Calculated properties

La3Ni8Cu (R3m) / r2SCAN meta-GGA / formation energy -0.21 eV per atom
CaSb2O4 (P42/mbc) / r2SCAN meta-GGA / formation energy -1.97 eV per atom
K2 O4 Re1 (No. 12) / r2SCAN meta-GGA / formation energy -1.94 eV per atom
Ga2 Rh2 Zn3 (No. 12) / r2SCAN meta-GGA / formation energy -0.44 eV per atom